Computed values

Within r2SCAN+rVV10, the band of the Si-O stretch of O bonded to Ru and Si (mixed with the motion of the slab's own bonds; one mode per cell) at the reacting site after the step O-H* + Ru(EtCp)(dmpd) → O-Ru(dmpd)* + EtCpH (dmpd = 2,4-dimethylpentadienyl) on α-cristobalite SiO2(101) surface with 4.9 single silanol groups per nm² (lateral cell size 1.6 nm²) (remark: the product may have lower forms) is found to have an average bond length for the stretching mode of 1.581 angstrom, a longitudinal Cartesian force constant between the bonded atoms of 31.9 eV/Å² and a contribution of the assigned motion to the band of 60 %.

The band of the C-H stretch of CH2 bonded to C and N (the 2nd highest in wavenumber of 4 such; 3 modes per cell) at the reacting site after the step Si-H* + Hf(NEt2)4 → Si-Hf(NEt2)3* + HNEt2 on Si(100)-(2×1), with one H on each dimer atom (1.2 nm² cell) was studied in r2SCAN+rVV10 (remark: the product may have lower forms), where its average bond length for the stretching mode equals 1.102 angstrom and its longitudinal Cartesian force constant between the bonded atoms equals 27.0 eV/Å².

Within r2SCAN+rVV10, the band of the Al-O stretch of O bonded to Al and Ga (mixed with the Ga-O stretch of O bonded to Al and Ga; one mode per cell) at the reacting site after the step AlMe2* → AlMe* + Me* (earlier: AlMe3 monomer dissociates at its bond to Me) on pristine amorphous InGaZnO4 (lateral cell size 1.2 nm²) (remark: one small patch, and a learned potential made the glass; the product may have lower forms) is found to have an average bond length for the stretching mode of 1.690 angstrom, a longitudinal Cartesian force constant between the bonded atoms of 24.4 eV/Å² and a contribution of the assigned motion to the band of 71 %.

The band of the Si-N stretch of NH bonded to Hf and Si (mixed with the bend of NH bonded to Hf and Si; one mode per cell) at the reacting site after the step N-H* + HfCl4 → N-HfCl3* + HCl on a-Si3N4 with 4.3 NH2 sites/nm² and 4.3 NH sites/nm² (lateral cell size 1.2 nm²) was studied in PBEsol (remark: one small patch, and a learned potential made the glass; the product may have lower forms), where its average bond length for the stretching mode equals 1.713 angstrom.

Within rev-vdW-DF2, the band of the C-C stretch of CH3 bonded to C (mixed with the rock of CH3 bonded to N; the highest in wavenumber of 3 such; one mode per cell) at the reacting site after the step Hf(NEtMe)4 → Hf(NEtMe)3* + NEtMe* on adsorbate-free Ge(100) with tilted dimers in a p(2×2) arrangement (lateral cell size 1.3 nm²) (remark: the product may have lower forms) is found to have an average bond length for the stretching mode of 1.518 angstrom.

Within rev-vdW-DF2, the band of the Hf-F stretch of F bonded to Hf and Mo (one mode per cell) at the reacting site after the step O-MoF5* + H2O → O-MoF4(OH)* + HF (earlier: MoF6 binds at O-H and loses F as HF) on hydroxylated (-111) face of monoclinic-phase HfO2 with singly coordinated OH at 2.3 nm⁻² and bridging OH at 2.3 nm⁻² (lateral cell size 1.3 nm²) (remark: other bonds also changed, which the equation doesn't show; the product may have lower forms) is found to have an average bond length for the stretching mode of 2.149 angstrom.